aqueous complex formation ([Co(H2O)6]^2+ + C3H10N2 = [Co(C3H10N2)(H2O)4]^2+ + 2 H2O), ligand, in any protonation state: 1,3-diaminopropane by ωB97M-V/C-PCM//B3LYP-D4 with no outer waters (remark: the same calculation in ωB97M-V/SMD missed its lab check) → log10 of the binding constant at 25 °C 12.8
reaction CrO2Cl(g) → CrO2(g) + Cl(g) by PBE0-D3(BJ)//ωB97X-D3(BJ) (remark: not checked against measurements; the double hybrid and the other functionals disagree) → bond dissociation energy at 0 K 3.53 eV
N2H4/β-Si3N4(0001) adsorption system with site densities of 6.0 per nm² for OH and 6.0 per nm² for NH, molecular adsorption, coverage 0.67 nm⁻² by r2SCAN+rVV10 (remark: not checked against measurements; the surface is metastable, as it has a lower form) → adsorption energy (negative if bound) -0.90 eV
the reaction Ru(C2H5)(Cp)* → Ru(C2H5)* + (Cp)* on Ru(0001) by rev-vdW-DF2 (remark: this method puts whole depositions too far uphill) → reaction energy (each species adsorbed separately) -0.67 eV
monoclinic hafnia, vacancy on the Hf sublattice, μ_tot(q = +1) = 1 μB, μ_tot(q = 0) = 0 μB by DD-r2SCAN (remark: the same atoms are lower as another defect; the carrier changes its orbital on the way; the host also self-traps holes; from an extrapolated curve; such barriers missed their lab check, and real ones can be far lower) → classical capture barrier from the configuration-coordinate curves (hole capture at charge 0) 0.00 eV
surface reaction CH2NCCH_ads → CHCNCH_ads + H_ads on CoAl(110), Al/Co termination by rev-vdW-DF2 (remark: not checked against measurements) → reaction energy (each species adsorbed separately) -0.53 eV
gaseous Cl2O, name: dichlorine monoxide by ωB97X-D3(BJ) → zero-point energy 0.112 eV
alpha-quartz silica, Hf-O pair (Hf_Si–O_i), charge -1, spin 1/2, about C1 symmetry, nucleus: Si with 5 O at 1.65 to 1.79 Å, 1.79 Å from the atom with the most spin by hybrid DFT (HSE06) → net spin on the atom (in its Voronoi cell) -0.013 electrons, net s spin on the atom (in its PAW sphere) -0.005 electrons, net p spin on the atom (in its PAW sphere) -0.006 electrons, net d spin on the atom (in its PAW sphere) -0.001 electrons
am-In2O3, In atom (neighbours O at 2.06, 2.13, 2.13, 2.23 and 2.51 Å; H at 1.79 Å; nearest metal In at 3.16 Å; 1.79 Å from the defect) at interstitial H (charge -1; as H on metal; nearest metals In at 1.8 Å, In at 1.9 Å, In at 2.8 Å, In at 2.9 Å and In at 3.5 Å) by DFT (r2SCAN) (remark: such values missed their lab check, which had only other elements; a learned potential made the glass; usually not the lowest form at this charge) → quadrupole coupling C_Q of ¹¹⁵In -188 MHz, field-gradient asymmetry η 0.83
InP (F-43m), in shear on (111) along [-1-12], other stresses relaxed by DFT (PBEsol) (remark: not checked against measurements; in r2SCAN an instability sets in before the peak) → engineering shear strain at the peak stress 31.5 %
gas-phase dissociative ionization e⁻ + AlMe(nBu) → AlMe⁺ + nBu + 2 e⁻ by r2SCAN-D4//ωB97X-D3(BJ) (remark: not checked against measurements) → thermochemical threshold energy at 0 K 9.35 eV
Si at the Σ5 (310)[001] symmetric tilt grain boundary in fcc Rh, substituting for Rh, 1.09 solute atoms per nm² by DFT (r2SCAN) → shortest Si-Rh distance 2.35 Å, Bader charge of the Si solute 0.90 e, expansion normal to the boundary, relative to the clean one -0.04 Å
HF on (2×1) Si0.5Ge0.5(100) with the dimer dangling bonds saturated by hydrogen, one H per dimer atom, molecular adsorption, coverage 0.82 nm⁻² by HSE06-D3//r2SCAN+rVV10 (remark: not checked against measurements; one random arrangement of the alloy) → adsorption energy (negative if bound) -0.19 eV
bare molybdenum(110), tricarbonyl(trimethylenemethane)ruthenium adsorbed on a full inhibitor layer of (dimethylamino)trimethylsilane (bound by SiMe3(NMe2) → SiC5H14N* + ½ H2; 2.0 per nm²), less one molecule per cell,, simulation cell cross-section 1.54 nm² by r2SCAN+rVV10 (remark: not checked against measurements; the adsorbed molecule has taken so much charge that it has all but reacted) → molecular adsorption energy (negative if bound) -5.61 eV
ring opening of cyclic C6* to a C6* chain on the Si-terminated CoSi2(111) surface, chain-C6: a chain of bare carbon atoms, ring-C6: a ring of bare carbon atoms by rev-vdW-DF2 (remark: not checked against measurements; the surface itself rearranges) → reaction energy (each species adsorbed separately) -1.66 eV
wet-etch step in which aqueous F⁻ breaks the Si-H bond on silicon (modeled as the cluster SiH(SiH3)2-H), associative attack at 1 molar etchant, with 3 more water molecules included explicitly by r2SCAN-D4/SMD//B3LYP-D4 (remark: this method missed its lab check) → Gibbs energy barrier at 25 °C (largest rise from the reactants or any minimum reached first) 100.6 kJ/mol, log10 of the Eyring rate per bond in s⁻¹ (25 °C, 1 mol/L of etchant) -4.8
an isolated pair of neutral Tl and Bi atoms, lowest electronic state found, head-on collision, by centre-of-mass energy by scalar-relativistic PBE0 (remark: not checked against measurements) → distance of closest approach (at 300 eV) 1.086 Å, distance of closest approach (at 1000 eV) 0.824 Å, distance of closest approach (at 3000 eV) 0.614 Å
Sb(SiH3)(g) dissociating to Sb(g) and SiH3(g) by B2GP-PLYP-D3(BJ)//ωB97X-D3(BJ) (remark: not checked against measurements) → bond dissociation energy at 0 K 2.18 eV
Ag(111) whose terrace holds 3.5 Cl atoms per nm², etch step *AgCl + *Cl → AgCl2(g) (the Ag is an adatom, and takes Cl from the terrace), 1.15 nm^2 surface supercell by rev-vdW-DF2//r2SCAN+rVV10 (remark: not checked against measurements; its electronic state is in doubt; the open-shell product is less sure; the product is barely a minimum) → overall barrier (largest rise from any state to a later one, desorption included) 2.94 eV
(0001) face of bare cobalt, ordered monolayer of the carboxylic acid C7H6O2 (R-COOH → RCOO* + ½ H2, R = phenyl) by rev-vdW-DF2 (remark: this kind of calculation missed its lab check) → packing density with the lowest energy per molecule (out of 3.17, 3.81 and 4.76) 4.76 molecules/nm²
diamond cubic Si (Fd-3m), interstitial Os, charge +1, spin 1/2, about D2d symmetry, nucleus: Si with 4 Si at 2.36 to 2.38 Å and 1 Os at 2.75 Å, 2.75 Å from the atom with the most spin, mean of 2 alike by hybrid DFT (HSE06) (remark: sensitive to the k-mesh; rough, as it's sensitive to the k-mesh; the isotropic part lacks core polarization) → principal ²⁹Si hyperfine value (smallest in size) 3.09 MHz, principal ²⁹Si hyperfine value (middle in size) 5.88 MHz, principal ²⁹Si hyperfine value (largest in size) 6.95 MHz
platinum, substitutional Re atom by RPBE (remark: the same calculation in PBEsol missed its lab check) → isotropic principal value of the elastic dipole (positive if it expands the crystal) -2.0 eV
gas-phase dissociative ionization e⁻ + AlMe(SH) → Al(SH)⁺ + CH3 + 2 e⁻ by B2GP-PLYP-D3(BJ)//ωB97X-D3(BJ) (remark: not checked against measurements) → thermochemical threshold energy at 0 K 10.14 eV
Ga DB backed by three N atoms near the interface of Si3N4 with the polar faces of Al0.25Ga0.75N, 0.6 Å into the Al0.25Ga0.75N from interface 1, the metal face, (0001), of Al0.25Ga0.75N against Si3N4, total charge 0, reaction: Ga-H + HF → Ga-F + H2 by HISS (remark: one path at one site in one model; the bonds that change differ from those named; the start was held apart, and is no minimum; a doubtful saddle; no saddle lies above both ends; not checked against measurements) → forward barrier 0.00 eV